Pb3As2 (R-3m, No. 166) | optB86b-vdW | V/N: 29.0 Å3/atom
olivine-type Mg2SiSe4 | HSE06 | computed minimum direct band gap: 3.08 eV | theoretical density: 3.97 g/cm³ | energy relative to competing phases: -9 meV/atom
VIrBe4 (F-43m, No. 216) | G₀W₀@r2SCAN | G0W0 electron lifetime at 2 eV: 2.41 fs | electron λ_inel (2 eV, G₀W₀): 1.0 nm | electron λ_inel (5 eV, G₀W₀): 0.8 nm | quasihole lifetime at 2 eV from one-shot GW: 10.2 fs | G0W0 hole inelastic mean free path at 2 eV: 2.4 nm
calcium pyrovanadate (P-1, No. 2) | BSE on r2SCAN | linear dichroism at the O 1s absorption edge: 2.68 Mb | energy of the first O K-edge peak below the conduction band minimum (BSE): 2.2 eV